CsKZn2SbP [C2/m]
functional: optPBE-vdW
remark: doubtful: it includes the strain energy of another functional's geometry
mixing energy relative to CsKZn₂Sb₂ and CsKZn₂P₂ in the P3̄m1 structure: 20.01 meV/atom

Cs2K2Zn4SbP3 [Cm]
functional: GGA-PBEsol
mixing energy relative to CsKZn₂Sb₂ and CsKZn₂P₂ in the P3̄m1 structure: 26.38 meV/atom